{"compound": "gas-phase Ir(CO)⁺ production via e⁻ + Ir(CO)(NO) → Ir(CO)⁺ + NO + 2e⁻", "method": "PBE0-D3(BJ)//ωB97X-D3(BJ)", "remark": "not checked against measurements", "E_th (thermochemical, 0 K) [eV]": 11.15}
{"compound": "bare non-crystalline InGaZnO4", "system": "C atom (in C6H18N3Ti; bonded to 3 H and N; one of 6 alike) of reacted Ti(NMe2)4 (split into C6H18N3Ti (on O and Zn) and C2H6N (on Ga)), coverage = 0.86/nm2", "method": "r²SCAN ΔSCF on r²SCAN+rVV10 geometries", "remark": "its lab check passed, but had no case like this; one small patch, and a learned potential made the glass; other products may be lower", "C 1s BE (vs. E_vac of the adsorbate-free surface, one-point calibration to experiment) [eV]": 291.83}
{"compound": "Ti-substituted Pca2₁ ZrO2, 3.12% of cation sites", "system": "no applied stress, one quasirandom Zr31TiO64 supercell, single-domain homogeneous reversal by way of the T phase (P4_2/nmc)", "method": "DFT-r2SCAN", "remark": "the same calculation in r2SCAN+rVV10 missed its lab check; real films switch at far lower fields", "intrinsic E_c from the steepest slope of the path (forward) [MV/cm]": 9.6, "backward-switching intrinsic E_c, from the steepest gradient of the energy–polarization path [MV/cm]": 9.5}
{"compound": "HfF4 on O-precovered Mo(110) (half monolayer, threefold hollows, 2×1 periodicity)", "system": "undissociated, 0.89 molecules/nm²", "method": "r²SCAN+rVV10", "net Bader charge of the adsorbate [e]": -0.08, "adsorption-induced work function change [eV]": 0.57}
{"compound": "Ge-substituted Pca2₁ Hf0.5Zr0.5O2, 6.25% of cation sites", "system": "+1% biaxially strained (111) film, disorder represented by a single Hf15Zr15Ge2O64 SQS, concerted polarization flip along the tetragonal pathway", "method": "r²SCAN+rVV10", "remark": "the tetragonal structure is distorted", "V/N_cation at the transition state [Å³]": 33.83, "theoretical E_gap (at the transition state) [eV]": 4.6}
{"compound": "p(2×2)-reconstructed Si(100) slab (initially adsorbate-free, tilted dimers) with F added at a surface density of 16.9 nm⁻²", "system": "recoil ejection of SiF3 from the surface, SiF3 with 1 Si-Si bond to the surface given 4.183 eV of translational energy straight out along the normal, its Si starting 0.67 Å under the highest atom, single run in a 1.18 nm² cell at 0 K", "method": "r²SCAN molecular dynamics", "magnetic moment summed over the atomic spheres of the SiF3 at 16.99 fs [μB]": 0.00, "magnetic moment summed over the atomic spheres of the SiF3 at 39.57 fs [μB]": 0.00, "magnetic moment summed over the atomic spheres of the SiF3 at 62.45 fs [μB]": 0.00, "magnetic moment summed over the atomic spheres of the SiF3 at 98.41 fs [μB]": 0.36}
{"compound": "wurtzite-type AlN with lutetium substituted on 50% of the cation sites", "system": "zero pressure, one Al24Lu24N48 SQS", "method": "DFT-HSE06", "remark": "this method missed its lab check", "theoretical E_gap (counting any defect levels) [eV]": 3.8}
{"compound": "isolated He⁰–Na⁰ atom pair", "system": "interaction energy as a fraction of the bare internuclear repulsion, lowest state identified", "method": "scalar-relativistic r²SCAN", "remark": "not checked against measurements", "screening function at r = 0.25 Å": 0.284, "screening function at r = 0.3 Å": 0.231, "screening function at r = 0.35 Å": 0.192, "screening function at r = 0.4 Å": 0.164, "screening function at r = 0.45 Å": 0.145, "screening function at r = 0.5 Å": 0.130}